In4GeS4 (Pa-3), p-type conduction; HSE06; peak relaxation-time-normalized power factor at 600 K: 22 ×10¹⁰ W/(m K² s); peak relaxation-time-normalized power factor at 900 K: 25 ×10¹⁰ W/(m K² s)
TiK2HF7 (P21/m), electrons in the conduction band; HSE06 with spin–orbit coupling (remark: The electrons are so heavy that they may hop rather than move in bands, which the calculation assumes); peak relaxation-time-normalized power factor at 300 K: 1.7 ×10¹⁰ W/(m K² s)
Y3LiSi2O8F2 (C2/c), p-type conduction; HSE06 with spin–orbit coupling (remark: The holes are so heavy that they may hop rather than move in bands, which the calculation assumes); peak relaxation-time-normalized power factor at 300 K: 9.3 ×10¹⁰ W/(m K² s); peak relaxation-time-normalized power factor at 600 K: 11 ×10¹⁰ W/(m K² s); peak relaxation-time-normalized power factor at 900 K: 13 ×10¹⁰ W/(m K² s)
ScOCl (Pmmn), electrons in the conduction band; HSE06 with spin–orbit coupling; peak relaxation-time-normalized power factor at 300 K: 24 ×10¹⁰ W/(m K² s); peak relaxation-time-normalized power factor at 600 K: 47 ×10¹⁰ W/(m K² s); peak relaxation-time-normalized power factor at 900 K: 56 ×10¹⁰ W/(m K² s)